Computed values

Crystal	Symmetry	Method	Remark	Result
cubic FeScSrBaO6	F-43m	BLYP	not the ground state	calculated E_gap 0.28 eV
tetragonal TcRb2CsO4	I-4	HSE06	-	average volume per atom 23.0 Å3/atom